DFT results

crystal, space group, case, functional, photon energy at which the absorption coefficient reaches 10 μm⁻¹ [eV], reflectance at 589 nm [%], real refractive index (589 nm), extinction coefficient κ (λ = 589 nm), real refractive index (193 nm), extinction coefficient κ (λ = 193 nm)
monoclinic ordered Ta0.5Nb0.5Se0.25S2.75, "Pm, monoclinic", -, r²SCAN+D3(BJ), 1.343, 42.27, 4.406, 1.141, 1.760, 2.258
cubic Mg2NF, "Fd-3m, cubic", -, LC-ωPBE, 7.612, 4.930, 1.571, 0.000, 1.685, 0.000
orthorhombic LiGaSeS, "I212121, orthorhombic", -, r²SCAN, 3.767, 17.63, 2.447, 0.000, 2.412, 1.634
Ge2Mg2Se2STe, Cm, -, HSE, 2.200, 40.38, 4.473, 0.235, 1.759, 2.085
ScBiO3, P-1, "neutral O vacancy (next to 1 Bi and 1 Sc), 30-atom cell", r²SCAN, 1.685, 17.91, 2.313, 0.543, 2.233, 1.604
rhombohedral Al6N5P, "R3, rhombohedral", -, B1WC, 5.006, 15.13, 2.273, 0.000, 2.825, 0.855
monoclinic Hf2TiPtS8, "P2/m, monoclinic", -, r²SCAN+D3(BJ), 1.291, 34.89, 3.800, 0.555, 2.185, 1.454
orthorhombic SnPb3Se2Te2, "Imm2, orthorhombic", -, HSE, 1.375, 57.05, 5.964, 2.655, 1.076, 1.337
SrGa2S4, I422, -, r²SCAN, 4.071, 16.97, 2.401, 0.000, 2.909, 1.790
tetragonal BeAg2SiTe4, "I-4, tetragonal", -, LAK, 2.032, 35.64, 3.814, 0.727, 1.655, 2.035
rhombohedral CsICl6, "R-3m, rhombohedral", -, HSE, 3.179, 13.42, 2.156, 0.000, 0.552, 1.817
CoAsS, P213, -, r²SCAN, 1.641, 52.90, 5.232, 2.365, 1.383, 2.224